{"formula": "adsorbed Au cluster of size n = 3 on an isolated MoS₂ monolayer with a 1/16 fraction of S vacancies in its top S plane", "case": "lowest-energy geometry found, no chemical reaction with the support", "xc": "rev-vdW-DF2", "remark": "the same calculation in r2SCAN+rVV10 missed its lab check", "energy per atom relative to the bulk metal [eV]": 0.86, "E_b/n relative to isolated gas-phase atoms (positive = bound) [eV]": 2.51}
{"formula": "6-atom Cu cluster on TiN(111), with a full layer of O in the places of the next N, and H on one O in three", "case": "lowest-energy geometry found, no chemical reaction with the support", "xc": "RPBE", "remark": "the same calculation in r2SCAN+rVV10 missed its lab check; rests on an intact structure that is metastable against reacting with the surface; an idealized termination", "energy per atom relative to the bulk metal [eV]": 1.18, "E_b/n relative to isolated gas-phase atoms (positive = bound) [eV]": 1.86, "energy to split into supported clusters of 4 and 2 atoms [eV]": 2.10, "energy to split into supported clusters of 3 and 3 atoms [eV]": 1.47}
{"formula": "cluster of 6 Ta atoms on the bare monoclinic HfO₂(1̄11) surface", "case": "lowest-energy geometry found, no chemical reaction with the support", "xc": "DFT-PBEsol", "remark": "the same calculation in r2SCAN+rVV10 missed its lab check", "energy per atom relative to the bulk metal [eV]": 2.21, "E_b/n relative to isolated gas-phase atoms (positive = bound) [eV]": 6.72, "energy to split into supported clusters of 3 and 3 atoms [eV]": 3.13}
{"formula": "W_2 cluster on β-Si₃N₄(101̄0) with 4.5 NH₂ and 4.5 NH groups per nm²", "case": "lowest-energy geometry found, no chemical reaction with the support", "xc": "rev-vdW-DF2", "remark": "the same calculation in r2SCAN+rVV10 missed its lab check; may include a change of the surface itself", "energy per atom relative to the bulk metal [eV]": 4.98, "E_b/n relative to isolated gas-phase atoms (positive = bound) [eV]": 3.76}
{"formula": "Pd_3 supported on hydroxylated α-Al₂O₃ (0001) with 15.3 bridging OH/nm²", "case": "lowest-energy geometry found, no chemical reaction with the support", "xc": "r2SCAN+rVV10", "remark": "this method missed its lab check; this method wrongly makes the bulk metal magnetic", "energy per atom relative to the bulk metal [eV]": 2.40}
{"formula": "Re5 cluster adsorbed on monolayer WSe₂", "case": "lowest-energy geometry found, no chemical reaction with the support", "xc": "DFT-PBEsol", "remark": "the same calculation in r2SCAN+rVV10 missed its lab check", "energy per atom relative to the bulk metal [eV]": 3.72, "E_b/n relative to isolated gas-phase atoms (positive = bound) [eV]": 5.06}
{"formula": "a 3-atom Ir cluster on bare IrO2(110)", "case": "lowest form found, unreacted with the surface", "xc": "RPBE", "remark": "the same calculation in r2SCAN+rVV10 missed its lab check; the thin slab distorts", "energy per atom relative to the bulk metal [eV]": 1.93, "E_b/n relative to isolated gas-phase atoms (positive = bound) [eV]": 4.59}
{"formula": "supported Cu_5 cluster on (2×1) Si(100) with a non-alternating NH₂/H termination (one of each per dimer, NH₂ on one side of the row only)", "case": "lowest-energy geometry found, no chemical reaction with the support", "xc": "DFT-PBEsol", "remark": "the same calculation in r2SCAN+rVV10 missed its lab check; may include a change of the surface itself; an atom lies within the surface; rests on an intact structure that is metastable against reacting with the surface", "energy per atom relative to the bulk metal [eV]": 0.95, "E_b/n relative to isolated gas-phase atoms (positive = bound) [eV]": 3.12, "energy to split into supported clusters of 3 and 2 atoms [eV]": 0.74}
{"formula": "Rh_3 cluster on α-cristobalite SiO₂(101) with 4.9 single silanols per nm²", "case": "lowest-energy geometry found, no chemical reaction with the support", "xc": "rev-vdW-DF2", "remark": "the same calculation in r2SCAN+rVV10 missed its lab check; rests on an intact structure that is metastable against reacting with the surface", "energy per atom relative to the bulk metal [eV]": 3.29, "E_b/n relative to isolated gas-phase atoms (positive = bound) [eV]": 2.82}
{"formula": "a 4-atom Ru cluster on Ti(0001)", "case": "lowest form found, unreacted with the surface", "xc": "DFT-PBEsol", "remark": "the same calculation in r2SCAN+rVV10 missed its lab check; the program warned about an electronic state; the slab's magnetism may be an artefact", "energy per atom relative to the bulk metal [eV]": -0.13, "E_b/n relative to isolated gas-phase atoms (positive = bound) [eV]": 7.89, "energy to split into supported clusters of 2 and 2 atoms [eV]": 0.03}
{"formula": "Pd_3 cluster on the clean AlN(101̄0) surface", "case": "lowest-energy geometry found, no chemical reaction with the support", "xc": "r2SCAN+rVV10", "remark": "this method missed its lab check; this method wrongly makes the bulk metal magnetic", "energy per atom relative to the bulk metal [eV]": 1.08}
{"formula": "Pd ad-cluster of 3 atoms on W(110)", "case": "lowest-energy geometry found, no chemical reaction with the support", "xc": "RPBE", "remark": "the same calculation in r2SCAN+rVV10 missed its lab check; this method wrongly makes the bulk metal magnetic", "energy per atom relative to the bulk metal [eV]": -0.90}